DFT results

Formula; Symmetry; System; Method; Calculated lowest direct bandgap [eV]
NaYF4; R-3m; +1.5% uniaxial strain along [0001]; DFT (PBE); 6.758
orthorhombic InAlPSb; Pmm2, No. 25; sheared by +4.5% between the [010] and [100] axes; hybrid DFT (HSE06); 0.715
monoclinic Sc2GaAlO6; Cm, No. 8; in the unit cell of In2GaAlO6; DFT (LDA); 2.724
rhombohedral GaZnAlO4; R3m, No. 160; -; DFT (PBEsol); 1.885